According to r2SCAN+rVV10, the reaction H(g) + H* → H2(g) (abstraction by a radical) at a surface Ge atom next to Si on Si(001) surface with a 2×1 surface unit cell and H termination (periodic surface cell, 2.36 nm²) (remark: this method missed its lab check on barriers; no saddle was found) has an energy barrier measured from the start of the path of 0.00 eV. According to ωB97M-V/C-PCM//B3LYP-D4, H3PO4 + Si(OH)2(GeH3)2 = Si(OH)2(GeH3)(OP(O)(OH)2) + GeH4 (aqueous, forward reaction) (undissociated solutes at 1 mol L⁻¹ in pure water, no explicit solvent molecules) (remark: checked against only a few measurements) has a Gibbs free energy of reaction at 25 °C of -111.5 kJ mol⁻¹. According to HSE06 on r2SCAN geometries, an O atom (bonded to 2 In and 2 Ga; to 1 In and 2 Ga without the defect; 3.62 Å from the defect) at an O vacancy (charge +2; the missing O was bonded to 2 Ga and 1 Zn; nearest metals Zn at 1.6 Å, Ga at 2.3 Å, Ga at 2.3 Å, Ga at 2.6 Å and Ga at 3.2 Å) in a-InGaZnO4 (remark: such values missed their lab check; a learned potential made the glass) has a ¹⁷O C_Q of 4.83 MHz. At the r2SCAN+rVV10 level, MoCl5 adsorbed on bare monoclinic HfO2(-111) (coverage 0.76 per nm², intact) (remark: at best metastable, as a reacted form is lower in r2SCAN+rVV10) shows a net Bader charge of the adsorbate of -0.43 e, an adsorption-induced vacuum level shift of 0.74 eV and an absolute net spin population of the adsorbate from Hirshfeld analysis of 1.03 μB. At the r2SCAN+rVV10//rev-vdW-DF2 level, OBO* → BO* + O* on Mo(321) (remark: the same calculation in rev-vdW-DF2 missed its lab check) shows an energy barrier for the surface reaction from the adsorbed initial state of 0.87 eV. At the PBEsol on rescaled r2SCAN geometries level, an additional O atom in a-Ru70Ta30 (in one cell, at the most stable site, with nearby atoms Ta 2.06, Ta 2.07, Ta 2.13, Ru 2.14, Ru 2.23 Å away, without zero-point energy) (remark: not checked against measurements; a learned potential made the glass) shows a ΔE_sol per atom from triplet O2(g) at the lowest-energy site of -2.40 eV. According to HSE06 hybrid DFT, interstitial O in amorphous In-Ga-O with an In/Ga atomic ratio of 1/1 (at a site where it rests at charge 0 as a peroxide ion, with O bonded to In at 2.19 Å, In at 2.24 Å, Ga at 2.33 Å, and O bonded to Ga at 1.87 Å, In at 2.36 Å, Fermi level at the conduction band minimum, against ½O2) (remark: a learned potential made the glass; not checked against measurements, and a related check on crystals missed; one site in one model) has a defect formation energy, q = 0 of 1.21 eV and a defect formation energy, q = -2 of -0.40 eV. According to HSE06 on r2SCAN geometries, a Ga atom (bonded to 4 O at 1.79 to 1.94 Å) in amorphous 3:2:1 indium-gallium-zinc oxide (quenched, defect-free, sample ID 2) (remark: such values missed their lab check; a learned potential made the glass) has a gallium-71 quadrupolar coupling C_Q of 24.6 MHz. At the scalar-relativistic r2SCAN level, a free pair of neutral oxygen and phosphorus atoms (lowest of the calculated electronic states) shows a highest occupied molecular orbital energy at a separation of 0.8 Å of -3.51 eV, a highest occupied molecular orbital energy at a separation of 0.9 Å of -3.35 eV, a highest occupied molecular orbital energy at a separation of 1 Å of -3.44 eV, a highest occupied molecular orbital energy at a separation of 1.1 Å of -3.66 eV, a highest occupied molecular orbital energy at a separation of 1.2 Å of -3.96 eV and a highest occupied molecular orbital energy at a separation of 1.3 Å of -4.30 eV. According to r2SCAN on r2SCAN+rVV10 geometries, a free-standing (112) slab of tetragonal (P42/nmc) ZrO2 with 8 cation layers (Miller indices refer to a 3.6 × 3.6 × 5.2 Å cell, 1 O per 37 Å² cell on each surface replaced by 2 Cl each) (remark: not checked against measurements; it may have no barrier to the lower form; only metastable) has a surface energy γ (mean of both faces, relative to the crystal and free HCl and H2O at 0 K) of 0.5 J/m^2, an E_rel w.r.t. bulk monoclinic P21/c, HCl(g) and H2O(g) at 0 K of 232.5 meV per cation, a reaction energy relative to the bare film per O replaced by 2 Cl, consuming HCl and releasing H2O (negative if favorable) of -2.730 eV and a vacuum-level difference ΔE_vac between the two sides (absolute value) of 0.00 eV. At the rev-vdW-DF2 level, substitutional Ti on one Si site 1.9 Å below the Si-terminated NbSi2(10-12) surface (remark: this method missed its lab check on pure metals) shows a substitution energy of Ti for Si relative to bulk Ti and bulk Si of 0.98 eV and a segregation energy E_seg with respect to the same type of site at a depth of 4.1 Å (negative if this site is favoured) of 0.01 eV. At the r2SCAN + spin-orbit coupling + Boltzmann transport with a constant mean free path level, Au2Sr3 in No. 148 (r2SCAN lattice parameters and atomic positions) (remark: the same calculation in r2SCAN missed its lab check; the mean Hall coefficient's sign depends on the scattering that is assumed) shows a low-field ordinary Hall constant at 295 K for a field applied along the a direction (positive if hole-like) of 8.66 ×10⁻¹⁰ m³/C, an ordinary Hall resistivity per unit field ρH/B at 295 K for weak B along c (negative for electron-like conduction) of -2.78 ×10⁻¹⁰ m³/C and a direction-averaged ordinary low-field Hall coefficient RH at 295 K (negative for electrons) of 4.84 ×10⁻¹⁰ m³/C. At the HSE06 on r2SCAN+rVV10 geometries level, layered hexagonal (held flat) AlN with Lu on 33.3% of the cation sites (clamped to the wurtzite phase's (0001) plane at +2% biaxial strain, one quasi-random Al32Lu16N48 cell) (remark: this method missed its lab check) shows a calculated VBM–CBM gap (counting any defect levels) of 2.5 eV. At the r2SCAN+rVV10 level, the ligand transfer Cl* + Al(CH3)3 → CH3* + AlCl(CH3)2, which hands CH3 to a top Ni atom (originally bonded to 5 Cl) on NiCl2(10-14) slab (1.44 nm^2 surface supercell) shows a change in zero-point energy on adsorption, before reaction of 0.03 eV. According to HSE06 hybrid DFT, a selenium-vacancy complex in diamond cubic Si (spin-polarized, total moment 2 μB at charge state 0 and 1 μB at charge state -1) (remark: the spin is unsure; such values missed their lab check) has a free-to-bound emission linewidth at 0 K (hole capture in charge state -1) of 0.14 eV. At the r2SCAN with HSE06 band edges level, interstitial As in diamond-cubic Ge in Fd-3m (remark: an unsure finite-size correction; a lower state may be missing; a charge may not be stable; such peaks were too low in GaN; this method missed its lab check on levels) shows a luminescence peak if a centre of charge -1 captures a hole radiatively of 0.26 eV.